First-principles data

Calculations on F₆FeRb₃ (space group Fm-3m) with G0W0@r2SCAN yield a smallest direct QP gap between same-spin bands from single-shot GW on r2SCAN of 8.28 eV, a spin splitting of the conduction band edge (r2SCAN+G0W0) of 1.22 eV, a QP gap Eg from r2SCAN-based G0W0 of 6.82 eV and a spin splitting ΔE_VBM (G₀W₀/r²SCAN) of 1.94 eV.
Calculations on A-site ordered spinel Cr₄GaLiO₈ with G0W0@r2SCAN yield a smallest direct QP gap between same-spin bands from single-shot GW on r2SCAN of 3.85 eV, a spin splitting of the conduction band edge (r2SCAN+G0W0) of 0.00 eV, a QP gap Eg from r2SCAN-based G0W0 of 3.85 eV and a spin splitting ΔE_VBM (G₀W₀/r²SCAN) of 0.00 eV.